Calculated properties

With DFT (r2SCAN), we obtain for ScPdAu (I4mm) a bulk modulus B of 132 GPa.

With DFT (r2SCAN), we obtain for Ba8SrAu4 (C2/m) a total spin magnetic moment with spin-orbit coupling of 0.51 μB per formula unit.

With DFT (r2SCAN), we obtain for tetragonal CuSc₅Se₄ (I4/m) an elastic constant C11 of 159 GPa, an elastic constant C12 of 47.4 GPa, an elastic constant C13 of 30.4 GPa, an elastic constant C33 of 201 GPa, an elastic constant C44 of 39.8 GPa and an elastic constant C66 of 49.0 GPa.

Calculations on orthorhombic niobium oxytrifluoride (Immm) with hybrid DFT (HSE06) yield a theoretical bandgap of 3.83 eV.

Calculations on monoclinic Mg₂CrTaO₆ (P2₁/m) with r2SCAN+U yield a valence-band separation E_v1 − E_v2 within the VBM spin channel of 0.20 eV.

With r2SCAN shifted to the HSE06 gap, we obtain for Zn2In2O5 (P63/mmc) a theoretical absorption onset energy minus bandgap of 0.09 eV, an absorption threshold for vertical transitions at α = 10 μm⁻¹ of 3.41 eV, a direct contribution to the absorption coefficient at 589 nm of 0.00 per μm and an ideal solar cell efficiency η (thickness L = 0.5 μm, direct absorption) of 11.4 %.

Calculations on tetragonal YPd₅Ga (P4/mmm) with DFT (r2SCAN) yield an intraband plasma frequency of 4.33 eV, a root mean square (RMS) electron velocity on the Fermi surface of 6.47 ×10⁵ m/s, a resistivity–mean free path product (ρλ) of 17.7 ×10⁻¹⁶ Ω m², a smallest principal plasma frequency of 4.27 eV, a maximum plasma energy ħω_p of 4.36 eV and a resistivity scaling figure of merit ρλ for the best axis of 17.2 ×10⁻¹⁶ Ω m².

With DFT (r2SCAN), we obtain for orthorhombic V₅Ge (Cmmm) a worst-axis ρ_0λ of 14.6 ×10⁻¹⁶ Ω m².

With DFT (r2SCAN), we obtain for tetragonal NbCrPt₂ (P4/mmm) a reflectance at a wavelength of 450 nm of 57 %, a reflectance at a wavelength of 550 nm of 58 %, a reflectance at a wavelength of 633 nm of 56 % and a reflectance at a wavelength of 650 nm of 55 %.

Calculations on hexagonal Mg₂RuAl₃ (P6₃/mmc) with DFT (r2SCAN) yield an interband ε_2 at 3 eV of 16 and an interband ε_2 at 5 eV of 8.0.

With DFT (r2SCAN), we obtain for monoclinic V₄Mo₂Ge₃C₃ (C2/c) a number of 3d electrons per vanadium atom in filled states of 3.9, a normalized first moment of the occupied V 3d projected density of states about E_F of -2.81 eV, a number of 4d electrons per molybdenum atom in filled states of 5.2, a normalized first moment of the occupied Mo 4d projected density of states about E_F of -3.68 eV, a number of 4s electrons per germanium atom in filled states of 1.4 and a normalized first moment of the occupied Ge 4s projected density of states about E_F of -9.23 eV.

Calculations on rhombohedral ordered Cd₀.₈Zn₀.₂F₂ (R3̄m) with r2SCAN shifted to the HSE06 gap yield an absorption threshold for vertical transitions at α = 1 μm⁻¹ of 5.86 eV, a theoretical absorption onset energy minus bandgap of 0.89 eV, an absorption threshold for vertical transitions at α = 10 μm⁻¹ of 6.68 eV, a direct contribution to the absorption coefficient at 589 nm of 0.00 per μm and an ideal solar cell efficiency η (thickness L = 0.5 μm, direct absorption) of 0.0 %.

With DFT (r2SCAN), we obtain for orthorhombic NaEuPO₄ (Cmcm) a cell volume per atom of 14.0 Å^3/atom.

Calculations on Cu2MnSn (Fm-3m) with DFT (r2SCAN) yield a volume scaling exponent of the magnetic moment of 0.34 and a bulk modulus of 113 GPa.

Calculations on monoclinic Rb₃AuH (P2₁/m) with r2SCAN+rVV10 yield a cell volume per atom of 46.0 Å^3/atom.

Calculations on tetragonal MgGaCrO₄ (P4₁22) with r2SCAN+U yield a B/G of 2.00, a longitudinal sound velocity of 8.21 km s⁻¹, a transverse sound velocity of 4.50 km s⁻¹, an average sound velocity of 5.02 km s⁻¹, a characteristic Debye temperature Θ of 691 K and a minimal lattice thermal conductivity (k_min) of 2.0 W m-1 K-1.

Calculations on tetragonal ZrTi₂Al₅ (I4/mmm) with DFT (r2SCAN) (remark: metallic, and in good metals electrons carry most of the heat) yield a B/G of 1.34, a longitudinal sound velocity of 7.56 km s⁻¹, a transverse sound velocity of 4.62 km s⁻¹, an average sound velocity of 5.10 km s⁻¹, a characteristic Debye temperature Θ of 595 K and a minimal lattice thermal conductivity (k_min) of 1.4 W m-1 K-1.

Calculations on trigonal Nb₁₀Ge₆B (P3̄1m) with DFT (r2SCAN) yield a number of 4d electrons per niobium atom in filled states of 4.3, a normalized first moment of the occupied Nb 4d projected density of states about E_F of -2.73 eV, a number of 4s electrons per germanium atom in filled states of 1.2, a normalized first moment of the occupied Ge 4s projected density of states about E_F of -9.76 eV, a number of 4p electrons per germanium atom in filled states of 2.8 and a normalized first moment of the occupied Ge 4p projected density of states about E_F of -3.80 eV.

With DFT (r2SCAN), we obtain for tetragonal Li₂HfPd₂ (I4/mmm) a formation energy of -0.54 eV/atom.

With DFT (r2SCAN), we obtain for cubic europium difluoride (Fm3̄m) a bulk modulus B of 77 GPa. In experiments on EuF2 (Fm-3m), the bulk modulus is 64.4 GPa (fluorite, single crystal, 300 K, adiabatic, from single-crystal constants, ultrasonic pulse).

With DFT (r2SCAN), we obtain for Mg4Ir2SnSi (P-6m2) a bare conduction-electron plasma energy E_p of 5.00 eV, a lowest principal unscreened plasma frequency of 1.59 eV, a ħω of the lowest plasmon of 15.57 eV, a total solar absorptance of an opaque surface of 48 %, a luminous transmittance T_lum for a 10 nm thin film of 35 % and a width of the energy range where the principal components of Re ε differ in sign of 0.29 eV.

Calculations on trigonal RbNiInBr₆ (P312) with hybrid DFT (HSE06) yield a theoretical E_g^dir of 3.88 eV.

With DFT (r2SCAN), we obtain for tetragonal Ba₂Pd₄Ga₃Si (P4̄m2) a Fermi-level DOS projected onto Ba 5d orbitals (per eV per Ba atom) of 0.53, a Fermi-level DOS projected onto Pd 4d orbitals (per eV per Pd atom) of 0.25, a Fermi-level DOS projected onto Ga 4s orbitals (per eV per Ga atom) of 0.073, a Fermi-level DOS projected onto Ga 4p orbitals (per eV per Ga atom) of 0.61 and a Fermi-level DOS projected onto Si 3p orbitals (per eV per Si atom) of 0.76.

Calculations on triclinic Sr₄Bi₁₁ (P1̄) with r2SCAN+rVV10 yield an average Bader volume of Sr of 21.4 Å^3 and an average Bader volume of Bi of 38.0 Å^3.

With DFT (r2SCAN), we obtain for monoclinic Mg₂Pd₃Al₉ (C2/c) a first-neighbor distance r(Pd–Al) of 2.50 angstrom and a first-neighbor distance r(Mg–Al) of 2.89 angstrom.

With r2SCAN+rVV10, we obtain for Ag2CdSnSe2S2 (C2) a number of 4d electrons per silver atom in filled states of 9.8, an Ag 4d-band center vs. VBM (occupied states) of -3.24 eV, a number of 4d electrons per cadmium atom in filled states of 10, a Cd 4d-band center vs. VBM (occupied states) of -8.47 eV, a number of 5s electrons per tin atom in filled states of 1.2 and a Sn 5s-band center vs. VBM (occupied states) of -8.67 eV.

With DFT (r2SCAN), we obtain for tetragonal Mn₂NiGa (I4̄m2) a C_abs/V of a small sphere in water (400–700 nm) of 11 μm²/μm³ and a C_abs/V of a small sphere in water (700–1350 nm) of 4.3 μm²/μm³.

Calculations on orthorhombic Ag₂SnSe₂S (Cmc2₁) with r2SCAN+rVV10 yield a principal EFG component V_zz at the Ag site of 4.44 ×10²¹ V/m², an electric field gradient asymmetry η at the silver nucleus of 0.53, a principal EFG component V_zz at the Sn site of -14.4 ×10²¹ V/m², an electric field gradient asymmetry η at the tin nucleus of 0.54, a principal EFG component V_zz at the Se site of 30.5 ×10²¹ V/m² and an electric field gradient asymmetry η at the selenium nucleus of 0.01.

With r2SCAN+U+rVV10, we obtain for orthorhombic InVBr₃ (Pnma) an average Bader volume of In of 28.6 Å^3, an average Bader volume of V of 12.3 Å^3 and an average Bader volume of Br of 32.3 Å^3.

Calculations on tetragonal La₂Pt₄InGe₃ (P4̄m2) with DFT (r2SCAN) yield a L* of 74, an a* coordinate in CIELAB color space of -4, a CIELAB b* of 6 and a C* value in CIELAB color space of 7.

With r2SCAN+rVV10, we obtain for rhombohedral LiSrTeI (R3̄m) a principal EFG component V_zz at the Li site of 0.00 ×10²¹ V/m², a principal EFG component V_zz at the Sr site of 0.091 ×10²¹ V/m², an electric field gradient asymmetry η at the strontium nucleus of 0.00, a magnitude of the Sr quadrupole coupling constant of 0.671 MHz, a maximum strontium nuclear quadrupole resonance (NQR) frequency of 0.112 MHz and a principal EFG component V_zz at the Te site of -0.69 ×10²¹ V/m².

With DFT (r2SCAN), we obtain for tetragonal LaCuZnSi₂ (I4̄m2) a bare conduction-electron plasma energy E_p of 3.71 eV, a lowest principal unscreened plasma frequency of 3.26 eV, a ħω of the lowest plasmon of 14.86 eV, a total solar absorptance of an opaque surface of 46 %, a luminous transmittance T_lum for a 10 nm thin film of 21 % and a width of the energy range where the principal components of Re ε differ in sign of 0.00 eV.